First-principles data

crystal & symmetry & theory & remark & Hf$_2$WSi$_2$–Hf$_2$MoSi$_2$ mixing energy (P4/mbm endmembers as reference) [meV atom⁻¹] \\
\hline
Hf$_4$MoWSi$_4$ & No. 83 & DFT (LDA) & doubtful: it includes the strain energy of another functional's geometry & 7.723 \\